DFT results

crystal & space group & case & method & result \\
\hline
cubic CrK$_3$F$_6$ & Fm$\bar{3}$m & - & constrained RPA (on PBEsol's bands without spin) & on-site Coulomb repulsion U in the frontier d bands from constrained RPA 6.9 eV; Hund's exchange J$_H$ of the frontier d bands from constrained RPA 0.52 eV; correlation strength U/W of the frontier d bands from constrained RPA 53.44; energy needed to transfer an electron from one ion to another, normalized by its orbitals' broadening from hopping 63.15 \\
orthorhombic Tc$_2$LaNaO$_6$ & Pmn2$_1$ & bands: pbesol & constrained RPA (on PBEsol's bands without spin) & on-site Coulomb repulsion U in the frontier d bands from constrained RPA 2.3 eV; Hund's exchange J$_H$ of the frontier d bands from constrained RPA 0.26 eV; correlation strength U/W of the frontier d bands from constrained RPA 0.73; energy needed to transfer an electron from one ion to another, normalized by its orbitals' broadening from hopping 1.05 \\
rhombohedral FeLa$_2$LiO$_6$ & R$\bar{3}$ & - & constrained RPA (on PBEsol's bands without spin) & on-site Coulomb repulsion U in the frontier d bands from constrained RPA 2.1 eV; Hund's exchange J$_H$ of the frontier d bands from constrained RPA 0.33 eV; correlation strength U/W of the frontier d bands from constrained RPA 2.29; energy needed to transfer an electron from one ion to another, normalized by its orbitals' broadening from hopping 3.91 \\
VMoO5 & P4/nmm & bands: r2scan & constrained RPA (on r2SCAN's bands without spin) & on-site Coulomb repulsion U in the frontier d bands from constrained RPA 2.7 eV; correlation strength U/W of the frontier d bands from constrained RPA 1.91; energy needed to transfer an electron from one ion to another, normalized by its orbitals' broadening from hopping 1.91 \\
tetragonal MnRb$_2$F$_5$ & P4/mmm & bands: r2scan & constrained RPA (on r2SCAN's bands without spin) & on-site Coulomb repulsion U in the frontier d bands from constrained RPA 7.1 eV; Hund's exchange J$_H$ of the frontier d bands from constrained RPA 0.54 eV; correlation strength U/W of the frontier d bands from constrained RPA 2.27; energy needed to transfer an electron from one ion to another, normalized by its orbitals' broadening from hopping 14.72 \\
cubic sodium manganate(VI) (Na$_2$MnO$_4$) & Fd$\bar{3}$m & - & constrained RPA (on PBEsol's bands without spin) & on-site Coulomb repulsion U in the frontier d bands from constrained RPA 4.2 eV; Hund's exchange J$_H$ of the frontier d bands from constrained RPA 0.32 eV; correlation strength U/W of the frontier d bands from constrained RPA 5.38; energy needed to transfer an electron from one ion to another, normalized by its orbitals' broadening from hopping 3.70 \\
monoclinic BeCuCs$_2$F$_6$ & P2$_1$/m & bands: r2scan & constrained RPA (on r2SCAN's bands without spin) & on-site Coulomb repulsion U in the frontier d bands from constrained RPA 7.5 eV; Hund's exchange J$_H$ of the frontier d bands from constrained RPA 0.64 eV; correlation strength U/W of the frontier d bands from constrained RPA 13.07; energy needed to transfer an electron from one ion to another, normalized by its orbitals' broadening from hopping 17.81 \\
layered lithium chromium oxide & R$\bar{3}$m & - & constrained RPA (on PBEsol's bands without spin) & on-site Coulomb repulsion U in the frontier d bands from constrained RPA 3.7 eV; Hund's exchange J$_H$ of the frontier d bands from constrained RPA 0.47 eV; correlation strength U/W of the frontier d bands from constrained RPA 2.11; energy needed to transfer an electron from one ion to another, normalized by its orbitals' broadening from hopping 2.48 \\
α-Sr2VO4 & I4/mmm & - & constrained RPA (on PBEsol's bands without spin) & on-site Coulomb repulsion U in the frontier d bands from constrained RPA 3.3 eV; Hund's exchange J$_H$ of the frontier d bands from constrained RPA 0.38 eV; correlation strength U/W of the frontier d bands from constrained RPA 1.44; energy needed to transfer an electron from one ion to another, normalized by its orbitals' broadening from hopping 1.41 \\
tondiite (Cu$_3$MgO$_6$H$_6$Cl$_2$) & - & - & constrained RPA (on PBEsol's bands without spin) & on-site Coulomb repulsion U in the frontier d bands from constrained RPA 2.6 eV; correlation strength U/W of the frontier d bands from constrained RPA 2.16; energy needed to transfer an electron from one ion to another, normalized by its orbitals' broadening from hopping 1.95 \\
VOCl2 & Imm2 & - & constrained RPA (on PBEsol's bands without spin) & on-site Coulomb repulsion U in the frontier d bands from constrained RPA 3.6 eV; Hund's exchange J$_H$ of the frontier d bands from constrained RPA 0.34 eV; correlation strength U/W of the frontier d bands from constrained RPA 0.79; energy needed to transfer an electron from one ion to another, normalized by its orbitals' broadening from hopping 2.32 \\
cubic RuKO$_3$ & Fd$\bar{3}$m & bands: r2scan & constrained RPA (on r2SCAN's bands without spin) & on-site Coulomb repulsion U in the frontier d bands from constrained RPA 2.0 eV; Hund's exchange J$_H$ of the frontier d bands from constrained RPA 0.22 eV; correlation strength U/W of the frontier d bands from constrained RPA 0.85; energy needed to transfer an electron from one ion to another, normalized by its orbitals' broadening from hopping 1.15 \\
perovskite copper(II) selenite & - & bands: r2scan & constrained RPA (on r2SCAN's bands without spin) & on-site Coulomb repulsion U in the frontier d bands from constrained RPA 2.0 eV; correlation strength U/W of the frontier d bands from constrained RPA 2.81; energy needed to transfer an electron from one ion to another, normalized by its orbitals' broadening from hopping 3.93 \\
orthorhombic lithium cuprate (Li$_2$CuO$_2$) & Immm & - & constrained RPA (on PBEsol's bands without spin) & on-site Coulomb repulsion U in the frontier d bands from constrained RPA 3.5 eV; correlation strength U/W of the frontier d bands from constrained RPA 3.12; energy needed to transfer an electron from one ion to another, normalized by its orbitals' broadening from hopping 4.29 \\
monoclinic NbZrSr$_2$O$_6$ & P2$_1$/c & bands: r2scan & constrained RPA (on r2SCAN's bands without spin) & on-site Coulomb repulsion U in the frontier d bands from constrained RPA 2.6 eV; Hund's exchange J$_H$ of the frontier d bands from constrained RPA 0.23 eV; correlation strength U/W of the frontier d bands from constrained RPA 1.53; energy needed to transfer an electron from one ion to another, normalized by its orbitals' broadening from hopping 1.20 \\
tetragonal WVO$_5$ & P4/n & - & constrained RPA (on PBEsol's bands without spin) & on-site Coulomb repulsion U in the frontier d bands from constrained RPA 2.5 eV; correlation strength U/W of the frontier d bands from constrained RPA 2.21; energy needed to transfer an electron from one ion to another, normalized by its orbitals' broadening from hopping 2.34 \\